Crystal  Symmetry  Functional  Static SHG d_max (parallel polarizations) [pm/V]  Static Kurtz–Perry effective NLO coefficient d_KP [pm/V]
NbO2I  Pnma  the static χ⁽²⁾, static, by perturbation theory  0.00  0.00
orthorhombic Ag2 P2 S11 Ti2  Pnma  the static χ⁽²⁾, static, by perturbation theory  0.00  0.00
BaPb2BrF5  P4/nmm  the static χ⁽²⁾, static, by perturbation theory  0.00  0.00
orthorhombic Lu2 S4 Sr1  Pnma  the static χ⁽²⁾, static, by perturbation theory  0.00  0.00
Cs2Se  Fdd2  r2SCAN, static, by perturbation theory  2.54  2.19
ZrGeO4  I41/a  the static χ⁽²⁾, static, by perturbation theory  0.00  0.00
triclinic H4 Na2 O7 Te2  P-1  the static χ⁽²⁾, static, by perturbation theory  0.00  0.00
α-zinc chloride  -  r2SCAN, static, by perturbation theory  2.00  1.47
norsethite barium magnesium carbonate  R-3m  the static χ⁽²⁾, static, by perturbation theory  0.00  0.00
triclinic Ge1 H2 K3 N1 O3  P-1  the static χ⁽²⁾, static, by perturbation theory  0.00  0.00
trigonal H2 Mg3 O4  P-3m1  the static χ⁽²⁾, static, by perturbation theory  0.00  0.00
monoclinic In2 O7 P2  P2_1/c  the static χ⁽²⁾, static, by perturbation theory  0.00  0.00